Computed values

SrEu(OH)2I2 (Cm)
functional: r2SCAN shifted to the HSE06 gap
static refractive index n(0): 1.80
high-frequency dielectric constant: 3.23
index of refraction n for 589 nm light: 1.84
double refraction at long wavelengths: 0.022
birefringence at 589 nm: 0.022
Abbe coefficient: 22